Q: What does r2SCAN give for an O atom (bonded to 2 In and 2 Zn at 1.97 to 2.23 Å) in amorphous InGaZnO4 of low density (5.24 g/cm³) (defect-free, quenched sample 4) (remark: such values missed their lab check; a learned potential made the glass)?
A: The oxygen-17 quadrupolar coupling C_Q is -2.04 MHz and the quadrupolar asymmetry parameter ηQ is 0.88.

Task: estimate the r2SCAN result for an O atom (bonded to 2 In and 1 Ga at 1.85 to 2.07 Å) in amorphous indium gallium zinc oxide with an atomic ratio of In:Ga:Zn = 3:1:2 (quenched structure 5, no defects) (remark: such values missed their lab check; a learned potential made the glass).
Answer: oxygen-17 quadrupolar coupling C_Q 4.69 MHz and quadrupolar asymmetry parameter ηQ 0.51

Task: estimate the HSE06 on r2SCAN geometries result for an O atom (bonded to 1 In and 3 Zn; 3.28 Å from the defect) at an O vacancy holding one H (charge -1; as H on metal; the missing O was bonded to 1 In, 1 Ga and 1 Zn; nearest metals In at 2.0 Å, Zn at 2.1 Å, Ga at 2.6 Å, Ga at 3.2 Å and Zn at 3.5 Å) in amorphous indium gallium zinc oxide with an atomic ratio of In:Ga:Zn = 1:2:1 (remark: such values missed their lab check; a learned potential made the glass; metals trap two of the electrons, and in HSE06 such forms are almost never as stable as charge +1; includes a lasting rearrangement of the glass).
Answer: oxygen-17 quadrupolar coupling C_Q -1.53 MHz

Q: What does LAK on r2SCAN geometries give for an O atom (bonded to 3 In and 1 Ga; 3.92 Å from the defect) at interstitial H (charge +1; as a hydroxyl; nearest metals In at 2.6 Å, Ga at 2.6 Å, In at 2.6 Å, Ga at 2.6 Å and In at 2.9 Å) in amorphous indium gallium zinc oxide with an atomic ratio of In:Ga:Zn = 2:1:1 (remark: such values missed their lab check; a learned potential made the glass; includes a lasting rearrangement of the glass)?
A: The oxygen-17 quadrupolar coupling C_Q is -2.15 MHz.

Q: What does LAK on r2SCAN geometries give for an O atom (bonded to 1 In, 1 Ga and 1 Zn; 2.57 Å from the defect) at interstitial H (charge -1; as H on metal; nearest metals Ga at 1.6 Å, In at 2.2 Å, Zn at 2.5 Å, In at 3.4 Å and Ga at 3.5 Å) in amorphous In-Ga-Zn oxide (In:Ga:Zn = 1:1:4) (remark: such values missed their lab check; a learned potential made the glass; usually not the lowest form at this charge; includes a lasting rearrangement of the glass)?
A: The oxygen-17 quadrupolar coupling C_Q is 4.92 MHz.